Computed values

At the r2SCAN level, TiNaON in #59 shows an effective mass of electrons of 0.33 m_0. At the r²SCAN+rVV10 level, Ba2CdSi2 in Immm shows an E_f of -0.3 eV atom⁻¹. According to r²SCAN+rVV10, Pb2OsH6 in #225 has a mean atomic volume of 12 Å³/atom. At the r²SCAN+rVV10, averaged at 300 K level, InCrS3 in R3c shows a mean hole effective mass mh* of 2.60 m_0. At the PBEsol, for the best-conducting or the mean polarisation level, Li3Ge in #225 (wavelength: 555, thickness: 10) shows a lowest plasmon resonance energy (max-conductivity or avg. polarization) of 2.17 eV. At the r2SCAN level, NaSbS2 in Cc shows a lightest principal electron mass of 0.15 m_0, an electron effective mass in the heaviest direction of 11.65 m_0, a conduction-band density of states effective mass of 1.38 m_0, an energy of the next band above the CBM at the same k-point, relative to the CBM of 1.72 eV, a minimum energy separation to the next conduction band for states near the CBM of 1.52 eV and an abs(Ec↑ − Ec↓) of 0.00 eV. According to r²SCAN+rVV10, B2 RuV in #221 has a highest pure quadrupole resonance frequency of V-51 of 0.00 MHz. According to r²SCAN+rVV10, GaGeSe in #186 has a conduction-band density of states effective mass of 0.10 m_0, a lightest principal electron mass of 0.09 m_0, an electron effective mass in the heaviest direction of 0.12 m_0, an energy of the next band above the CBM at the same k-point, relative to the CBM of 0.69 eV, a hole DOS mass of 0.50 m_0 and a mh* along the lightest direction of 0.10 m_0.